DFT results

orthorhombic TiSi in Pnma, oxygen interstitial defect (O_i), at 1 bar O2, assuming no compound formation | r2SCAN+rVV10 on rescaled r2SCAN geometries (remark: not checked against measurements; beyond the dilute limit, so only a formal value) | log10 of the oxygen solubility (atoms per host atom) at 100 °C: 13.8 | log10 of the oxygen solubility (atoms per host atom) at 400 °C: 5.6 | log10 of the oxygen solubility (atoms per host atom) at 800 °C: 1.8
cubic TiN in Fm-3m, oxygen interstitial defect (O_i), at 1 bar O2, assuming no compound formation | PBEsol on rescaled r2SCAN geometries (remark: not checked against measurements) | log10 of the oxygen solubility (atoms per host atom) at 100 °C: -35.7 | log10 of the oxygen solubility (atoms per host atom) at 400 °C: -22.1 | log10 of the oxygen solubility (atoms per host atom) at 800 °C: -15.7
hexagonal Hf in P63/mmc, oxygen interstitial defect (O_i), P_H2O = P_H2 = 1 bar, solid solution only, compounds not considered | RPBE on rescaled r2SCAN geometries (remark: the same calculation in r2SCAN missed its lab check on heats of solution; beyond the dilute limit, so only a formal value) | log10 of the oxygen solubility (atoms per host atom) at 100 °C: 35.7 | log10 of the oxygen solubility (atoms per host atom) at 400 °C: 18.9 | log10 of the oxygen solubility (atoms per host atom) at 800 °C: 11.3
Pd2Si in P-62m, interstitial O, under 1 bar of O2, if no compound forms | r2SCAN+rVV10 on rescaled r2SCAN geometries (remark: not checked against measurements; beyond the dilute limit, so only a formal value) | log10 of the oxygen solubility (atoms per host atom) at 100 °C: 3.4 | log10 of the oxygen solubility (atoms per host atom) at 400 °C: 0.1 | log10 of the oxygen solubility (atoms per host atom) at 800 °C: -1.3